First-principles data

orthorhombic InAl3 (space group Cmmm, No. 65) / r2SCAN (remark: doubtful) / average v_F: 12.63 10⁵ m/s
orthorhombic SnGe5C2 (space group Cmm2, No. 35), under 4 GPa pressure / HSE06 / calculated E_g: 0.00 eV
LuNi2B2C (space group I4/mmm), +0.5% uniaxial strain along [001] / LDA / average volume per atom: 10.0 Å^3/atom
hexagonal NbNiGe (space group P63mc, No. 186), same cell size and shape as ZrNiGe / PBEsol / density of states within about 0.2 eV of the Fermi energy: 0.765 states/eV per atom / Drude plasma energy ħω_p averaged over directions: 2.226 eV / bare in-plane plasma frequency ω_p,ab: 1.226 eV / unscreened plasma frequency along c: 3.443 eV / directionally averaged resistivity–mean free path product: 22.32 10⁻¹⁶ Ω m² / in-plane ρλ product: 71.12 10⁻¹⁶ Ω m²
monoclinic Na2HgTe2 (space group P21/m, No. 11) / PBEsol / average volume per atom: 27.6 Å^3/atom
monoclinic AgGaP2S6 (space group C2, No. 5) / PET-OMat-S+D3(BJ) (machine-learned potential) / average volume per atom: 20.2 Å^3/atom
alpha-NO2 / LDA / wavenumber of the lowest-lying optical phonon at the Brillouin zone centre (negative if imaginary): 56.00 cm⁻¹
IrRhZnAl (space group F-43m) / r2SCAN / D_calc: 12.07 g/cc / avg. NN distance r_NN: 2.587 Å / lattice parameter a: 5.975 Å / mean Al-site bond distance (CN = 8): 2.587 Å
orthorhombic NbCoMo4 (space group Cmm2, No. 35), under biaxial strain of +1.6% in the (001) plane / PET-MAD-S 1.6 (machine-learned potential) (remark: without LO-TO splitting) / highest-frequency Γ mode without LO–TO splitting: 225 cm⁻¹
monoclinic Ti4CoNi7 (space group P2/m, No. 10) / HSE06 / average volume per atom: 12.1 Å^3/atom
orthorhombic ZnAlNO (space group Pmc21, No. 26) / HSE06 / calculated minimum direct energy gap: 3.874 eV
rhombohedral Al5AsSb4 (space group R3m, No. 160), under 1.5 GPa pressure / PBEsol / calculated E_g: 0.48 eV